Computed values

[vdW-DF] Ag1 Ba1 Pd1 Sr1 (C2): volume = 32.6 Å³ per atom